- MoN6Nb3Zr2 [Amm2, no. 38]: DFT-PBEsol near-Fermi-level density of states (DOS, window half-width ≈ 0.4 eV) 0.362 states/eV per atom, highest Γ-point phonon frequency of the simulation cell 651.8 cm-1
- CoGaSe8V3 [R3m, no. 160], neutral selenium vacancy (next to 1 Ga and 3 V), 26-atom cell: DFT-PBEsol near-Fermi-level density of states (DOS, window half-width ≈ 0.4 eV) 0.493 states/eV per atom, near-EF spin polarization -7.58 %, cell spin magnetic moment 5.592 Bohr magnetons, maximum spin magnetic moment on a single atom 1.311 Bohr magnetons
- Sn3GeSi10 [Cm], neutral H interstitial, 42-atom cell: HISS near-Fermi-level density of states (DOS, window half-width ≈ 0.4 eV) 0.047 states/eV per atom
- CoRu3Sc2 [R-3m, no. 166], substitutional gold on the cobalt site, 1 in 4: DFT-PBEsol near-Fermi-level density of states (DOS, window half-width ≈ 0.4 eV) 0.997 states/eV per atom, cell spin magnetic moment 0.000 Bohr magnetons, maximum spin magnetic moment on a single atom 0.000 Bohr magnetons
- IrPtCuAl [F-43m], neutral Ir vacancy, 32-atom cell: DFT-r2SCAN near-Fermi-level density of states (DOS, window half-width ≈ 0.4 eV) 0.387 states/eV per atom
- Ag7Cu [I4/mmm, no. 139]: HISS near-Fermi-level density of states (DOS, window half-width ≈ 0.4 eV) 0.230 states/eV per atom
- Al2PdSc4Zn [R-3m, no. 166], neutral zinc vacancy, 32-atom cell: DFT-HSE06 near-Fermi-level density of states (DOS, window half-width ≈ 0.4 eV) 0.449 states/eV per atom
- Ba3MgSe8Y3 [R-3m, no. 166], neutral yttrium vacancy, 30-atom cell: DFT-HSE06 near-Fermi-level density of states (DOS, window half-width ≈ 0.4 eV) 0.225 states/eV per atom
- enargite (AsCu3S4), substitutional titanium on the arsenic site, 1 in 4: DFT-PBEsol near-Fermi-level density of states (DOS, window half-width ≈ 0.4 eV) 0.352 states/eV per atom
- IrMg3Y4 [P4/mmm, no. 123], neutral yttrium vacancy (14-fold site), 32-atom cell: DFT-HSE06 near-Fermi-level density of states (DOS, window half-width ≈ 0.4 eV) 0.630 states/eV per atom
- Ni6AuAg3In2 [P3m1], neutral In vacancy (13-fold site), 36-atom cell: DFT-HSE06 near-Fermi-level density of states (DOS, window half-width ≈ 0.4 eV) 0.490 states/eV per atom
- Sc2AuAl3 [R-3m], neutral C interstitial, 24-atom cell: BEEF-vdW near-Fermi-level density of states (DOS, window half-width ≈ 0.4 eV) 0.605 states/eV per atom
- Hf3Ru2Ta [P4/mmm, no. 123], neutral ruthenium antisite on the tantalum site, 24-atom cell: DFT-HSE06 near-Fermi-level density of states (DOS, window half-width ≈ 0.4 eV) 0.476 states/eV per atom
- InNScZr2 [P4/mmm, no. 123], neutral oxygen in an interstitial position, 30-atom cell: OFR2 near-Fermi-level density of states (DOS, window half-width ≈ 0.4 eV) 0.603 states/eV per atom
- LaPd [Pnma, no. 62], substitutional zirconium on the lanthanum site, 12.5% Zr: TM near-Fermi-level density of states (DOS, window half-width ≈ 0.4 eV) 0.785 states/eV per atom
- OPdTi2Zr [I4/mcm, no. 140], neutral zirconium antisite on the titanium site, 30-atom cell: vdW-DF-cx near-Fermi-level density of states (DOS, window half-width ≈ 0.4 eV) 0.794 states/eV per atom
- BLa2Pd6Sn [C2/m, no. 12], neutral lanthanum interstitial, 30-atom cell: HISS near-Fermi-level density of states (DOS, window half-width ≈ 0.4 eV) 0.320 states/eV per atom
- MoSe4Ta [Cm, no. 8]: rVV10 near-Fermi-level density of states (DOS, window half-width ≈ 0.4 eV) 0.351 states/eV per atom
- YCoAl5 [P4/mmm], neutral Al-on-Co antisite, 28-atom cell: AM05 near-Fermi-level density of states (DOS, window half-width ≈ 0.4 eV) 0.345 states/eV per atom
- PtPd3Se8 [C2/m], neutral Pd vacancy (site 2 of 2), 36-atom cell: rVV10 near-Fermi-level density of states (DOS, window half-width ≈ 0.4 eV) 0.402 states/eV per atom
- Ag5Ca2Zn2 [P4/mmm, no. 123], neutral calcium interstitial, 36-atom cell: DFT-PBEsol near-Fermi-level density of states (DOS, window half-width ≈ 0.4 eV) 0.395 states/eV per atom
- L12 FePd3, substitutional ruthenium on the palladium site, 1 in 24: DFT-PBEsol (remark: doubtful: the average over energy may be far from the value at the Fermi level itself, and can even change the other way) near-Fermi-level density of states (DOS, window half-width ≈ 0.4 eV) 1.042 states/eV per atom, near-EF spin polarization -39.70 %
- B4FeNb [P6/mmm, no. 191], neutral iron vacancy, 24-atom cell: DFT-HSE06 near-Fermi-level density of states (DOS, window half-width ≈ 0.4 eV) 0.210 states/eV per atom
- Mg3Gd [Fm-3m], neutral Mg vacancy (next to 4 Gd and 4 Mg), 32-atom cell: DFT-PBEsol (remark: not the ground state) near-Fermi-level density of states (DOS, window half-width ≈ 0.4 eV) 1.544 states/eV per atom, near-EF spin polarization -64.14 %, maximum spin magnetic moment on a single atom 7.115 Bohr magnetons
- La2FeZnO6 [R-3], neutral Fe-on-Zn antisite, 40-atom cell: r2SCAN+SOC near-Fermi-level density of states (DOS, window half-width ≈ 0.4 eV) 0.158 states/eV per atom, cell spin magnetic moment 18.01 Bohr magnetons, maximum spin magnetic moment on a single atom 3.760 Bohr magnetons, largest orbital moment magnitude on any atom 0.010 Bohr magnetons
- Bi3In4O8Sb [R-3m, no. 166]: DFT (LDA) (remark: doubtful) near-Fermi-level density of states (DOS, window half-width ≈ 0.4 eV) 0.191 states/eV per atom
- Al3Ca2Ga4Zn [P-4m2, no. 115]: DFT-HSE06 near-Fermi-level density of states (DOS, window half-width ≈ 0.4 eV) 0.177 states/eV per atom
- FeNb6Rh [Pm-3, no. 200], substitutional silver on the rhodium site, 1 in 4: r2SCAN+rVV10 (remark: doubtful: the average over energy may be far from the value at the Fermi level itself, and can even change the other way) near-Fermi-level density of states (DOS, window half-width ≈ 0.4 eV) 0.782 states/eV per atom
- MoSb4V [Cm, no. 8], substitutional rhenium on the molybdenum site, 1 in 6: r2SCAN+SOC near-Fermi-level density of states (DOS, window half-width ≈ 0.4 eV) 0.502 states/eV per atom
- Al7Cu [Fm-3m, no. 225]: HSEsol (remark: doubtful: the k-mesh, or the interpolation on it, may be too coarse) near-Fermi-level density of states (DOS, window half-width ≈ 0.4 eV) 0.296 states/eV per atom
- AlCr5V6 [Immm, no. 71]: DFT-r2SCAN near-Fermi-level density of states (DOS, window half-width ≈ 0.4 eV) 0.890 states/eV per atom
- Hf2InPd3 [P-3m1, no. 164], substitutional cadmium on the indium site, 1 in 6: rev-vdW-DF2 near-Fermi-level density of states (DOS, window half-width ≈ 0.4 eV) 0.620 states/eV per atom